Calculated properties

Q: What does r2SCAN+rVV10 give for cubic ZnRh2Te4 (Fd-3m, no. 227)?
A: The phonon band center is 146 1/cm, the Debye characteristic temperature from the first moment of the phonon spectrum is 280 K, the widest gap in the phonon density of states is 9 1/cm, the E_ZPE is 27.2 meV/atom and the cV(298 K) is 0.213 kJ/(kg K).

Q: What does r²SCAN give for monoclinic SrGeS2 (Pm, no. 6)?
A: The Sr-projected mean phonon frequency is 116 1/cm, the Ge-projected mean phonon frequency is 141 1/cm and the S-projected mean phonon frequency is 210 1/cm.

Task: estimate the r²SCAN result for orthorhombic Cu3PSe2S2 (Pmn2_1, no. 31).
Answer: Cu-projected mean phonon frequency 121 1/cm, P-projected mean phonon frequency 337 1/cm, Se-projected mean phonon frequency 159 1/cm and S-projected mean phonon frequency 268 1/cm

Q: What does r2SCAN+U give for TbCu3Fe4O12 (Im-3)?
A: The Tb-projected mean phonon frequency is 97 1/cm, the Cu-projected mean phonon frequency is 270 1/cm, the Fe-projected mean phonon frequency is 253 1/cm and the O-projected mean phonon frequency is 443 1/cm.

Q: What does r2SCAN+rVV10 give for triclinic PdAuF6 (P-1, no. 2)?
A: The Pd-projected mean phonon frequency is 267 1/cm, the Au-projected mean phonon frequency is 110 1/cm and the F-projected mean phonon frequency is 306 1/cm.

Q: What does r²SCAN give for rhombohedral molybdenum trioxide (R3c, no. 161)?
A: The Mo-projected mean phonon frequency is 279 1/cm and the O-projected mean phonon frequency is 451 1/cm.

Task: estimate the r²SCAN result for CaPdPt2O6 (Cmmm).
Answer: Ca-projected mean phonon frequency 230 1/cm, Pd-projected mean phonon frequency 207 1/cm, Pt-projected mean phonon frequency 198 1/cm and O-projected mean phonon frequency 510 1/cm

Task: estimate the r2SCAN+rVV10 result for Ag5In2Cl12 (C2/m).
Answer: Ag-projected mean phonon frequency 78 1/cm, In-projected mean phonon frequency 127 1/cm and Cl-projected mean phonon frequency 164 1/cm

Task: estimate the r2SCAN+rVV10 result for monoclinic palladium disulfide (C2/m, no. 12).
Answer: phonon band center 231 1/cm, Debye characteristic temperature from the first moment of the phonon spectrum 443 K, widest gap in the phonon density of states 64 1/cm, E_ZPE 42.9 meV/atom and cV(298 K) 0.388 kJ/(kg K)

Task: estimate the r²SCAN result for orthorhombic CaFe2PN (Cmcm, no. 63).
Answer: Ca-projected mean phonon frequency 223 1/cm, Fe-projected mean phonon frequency 227 1/cm, P-projected mean phonon frequency 309 1/cm and N-projected mean phonon frequency 489 1/cm

Q: What does r²SCAN give for tetragonal ordered Mg0.25Zn0.75S (I-42m, no. 121)?
A: The Mg-projected mean phonon frequency is 269 1/cm, the Zn-projected mean phonon frequency is 148 1/cm and the S-projected mean phonon frequency is 267 1/cm.

Task: estimate the r2SCAN+U result for monoclinic silver chromite (P2/c, no. 13).
Answer: Ag-projected mean phonon frequency 126 1/cm, Cr-projected mean phonon frequency 317 1/cm and O-projected mean phonon frequency 486 1/cm

Q: What does r2SCAN+rVV10 give for rock-salt LaP (Fm-3m)?
A: The La-projected mean phonon frequency is 112 1/cm and the P-projected mean phonon frequency is 216 1/cm.

Q: What does r²SCAN give for BaCu3O4 (Cmmm)?
A: The Ba-projected mean phonon frequency is 99 1/cm, the Cu-projected mean phonon frequency is 219 1/cm and the O-projected mean phonon frequency is 379 1/cm.

Task: estimate the r²SCAN result for hexagonal BaSn3 (P6_3/mmc, no. 194).
Answer: Ba-projected mean phonon frequency 71 1/cm and Sn-projected mean phonon frequency 85 1/cm

Task: estimate the r²SCAN result for cubic CrTeS (F-43m, no. 216).
Answer: Cr-projected mean phonon frequency 208 1/cm, Te-projected mean phonon frequency 93 1/cm and S-projected mean phonon frequency 256 1/cm